First-principles data

At the DFT (r2SCAN) level, YAlSi in I4_1md, no. 109 shows a (ρλ)_max (worst transport axis) of 200 ×10⁻¹⁶ Ω m². According to DFT (r2SCAN), Cu5P in C2/m, no. 12 has a (ρλ)_max (worst transport axis) of 12.9 ×10⁻¹⁶ Ω m².